compound, space group, system, functional, result
Ga2Hf3Ir2NiZn, Amm2, 193Ir Mössbauer parameters, r2SCAN meta-GGA, isomer shift against Ir metal (Ir) 1.52 mm/s
CaV4O6, P21/m, -, r2SCAN+U, shear modulus 85.4 GPa; Young's modulus 220 GPa; Poisson ratio 0.29; density 4.90 g/cm³; hydrostatic bulk modulus 174 GPa; universal anisotropy index 0.16
RbNp2F11, Ibam, -, r2SCAN meta-GGA, net moment 0.00 μB per atom
quadruple perovskite Cu3DyFe4O12, Im-3, -, r2SCAN+U, electron density of states mass 28 m_e; effective density of conduction states at 300 K 3.7e+21 per cm³; distance to the next conduction band of its spin 0.00 eV; hole mass 2.3 m_e; hole density of states mass 4.6 m_e; effective density of valence states at 300 K 2.5e+20 per cm³
CuC5NH5Cl3, P-1, -, r2SCAN+rVV10, mean Bader basin volume (N) 12.7 Å³; mean Bader basin volume (H) 4.4 Å³; mean Bader basin volume (Cu) 11.4 Å³; mean Bader basin volume (C) 10.1 Å³; mean Bader basin volume (Cl) 27.9 Å³
NbSbF10, P-1, -, r2SCAN+rVV10, electron mass (at 2° from a) 13 m_e
Ag2PS4Sb, Cm, -, r2SCAN+SOC, valence spin splitting 12 meV; conduction spin splitting 8 meV
C3H4EuN4O3, P21/c, -, r2SCAN+rVV10, other spins edge below the valence band top 4.61 eV; other spins edge above the conduction band bottom 0.09 eV
CuIn2Rh4Sc, P4/mmm, -, r2SCAN meta-GGA, volume 15.4 Å³ per atom
CuNi2Sr2, Immm, -, r2SCAN meta-GGA, mean Bader charge (Sr) 1.22 e; mean Bader charge (Ni) -0.88 e; mean Bader charge (Cu) -0.67 e
BaV2O5, Pmmn, -, r2SCAN+U, gap slope with pressure -17.3 meV/GPa; calculated gap slope with log volume 0.98 eV; calculated least direct gap slope with log volume 0.08 eV; log moment slope with log volume 0.17; hydrostatic bulk modulus 56.5 GPa
CaCl8In3Na3, R-3m, -, r2SCAN+SOC, r2SCAN gap with the coupling 2.59 eV